First-principles data

Task: estimate the rev-vdW-DF2 result for chlorine-assisted abstraction HCOOH* + Cl* → HCOO* + HCl* on Rh(211) precovered with 5.6 Cl per nm² (supercell area of 1.07 nm²) (remark: not checked against measurements).
Answer: ΔE of reaction with adsorbates at infinite separation 0.37 eV

Task: estimate the RPBE//rev-vdW-DF2 result for the reaction ZrCl* + H* → Zr* + HCl* on Al-terminated D023-ZrAl3(110) (remark: this method puts whole depositions too far uphill).
Answer: ΔE of reaction with adsorbates at infinite separation 2.52 eV

Q: What does RPBE//rev-vdW-DF2 give for the reaction Si3H8* → SiH3SiHSiH3* + H* on Si/Ti-terminated Ti5Si3(0001) (remark: not checked against measurements; the program warned about an electronic state)?
A: The ΔE of reaction with adsorbates at infinite separation is -1.41 eV.

Task: estimate the HSE06-D3(BJ)//r2SCAN+rVV10 result for the ligand transfer F* + Zn(CH3)2 → CH3* + ZnF(CH3), which hands CH3 to a top In atom (originally bonded to 3 O and 3 F) on fluorinated (111) facet of bixbyite In2O3 carrying 3.4 F per square nanometre (1.78 nm² supercell) (remark: not checked against measurements).
Answer: energy change of reaction, separated reactants to products after desorption 0.78 eV, reaction energy before product desorption, relative to the separated reactants -0.71 eV and ΔE_des of the gaseous product 1.49 eV

Task: estimate the HSE06-D3(BJ)//r2SCAN+rVV10 with a ωB97M-V cluster correction result for the etch step (*Ge)GeH2(OH) → *GeH + GeH(OH)(g) (GeH(OH) leaving) on H/Ge(111) at a coverage of one H on every top-layer Ge atom (cell area 1.25 nm²) (remark: r2SCAN+rVV10 missed its lab check on desorption).
Answer: reaction energy E_rxn with the separated products as the final state 1.52 eV

Q: What does r2SCAN+rVV10 give for the reaction Si-Si + HBr → Si-Br + H-Si of one molecule with one Si-Si bond in non-crystalline SiOₓ of composition x = 1.75 (Si40O70 cell) (scission of a representative 2.32 Å Si–Si bond, attacked end attached to 3 O and 1 Si, leaving end to 2 O and 2 Si at 106°, 106° and 117° relative to the scissile bond) (remark: this method missed its lab check on reaction energies; the glass is a bond-switching model; other bonds change too)?
A: The ΔE_rxn (vs. free molecule + empty glass, negative = favourable) is 2.07 eV.

Task: estimate the r2SCAN+rVV10//rev-vdW-DF2 result for the reaction N2H4* → NH2NH* + H* on Ru(0001) precovered with 2.0 CH2CHCHCH2 per nm² (1.02 nm² cell) (remark: not checked against measurements).
Answer: ΔE of reaction with adsorbates at infinite separation -0.89 eV

Task: estimate the rev-vdW-DF2 on r2SCAN+rVV10 geometries result for the reaction Si-OH + HBr → Si-Br + H2O of one molecule with one Si-OH bond in amorphous Si36O75H6 cell representing SiO2 with one OH per six silicon atoms (single typical site, bond length 1.61 Å, target Si coordination: 4 O, leaving O coordination: 1 H and 1 Si, angle to the bond at O: 125°) (remark: the same calculation in r2SCAN+rVV10 missed its lab check on reaction energies; the glass is a bond-switching model).
Answer: energy of reaction (referenced to the free gas and pristine glass, with the byproduct desorbed to the gas phase, negative when favorable) 0.49 eV